DFT results

Crystal	Symmetry	Case	Method	Remark	Result
FeCo3Pd2(11-20)	P3m1, no. 156	slab thickness = 7.8 Å	vdW-DF2	-	calculated band gap 0.00 eV
LaFeCN	P4/nmm, no. 129	Mn_{Fe} center, site fraction 1/8	r2SCAN+rVV10	doubtful: the cells may be in different spin or electronic states, so their differences needn't come from the stated change	ΔE_sub -2.08 eV
CaNbRh	P4/nmm, no. 129	Zr_{Ca} center, site fraction 1/8	r²SCAN	-	electronic density of states near the Fermi level (within about 0.4 eV) 0.695 states/eV per atom
Ag2Cu	Fmmm	(001) surface, 16.4 Å film	HSE	doubtful	work function φ 4.12 eV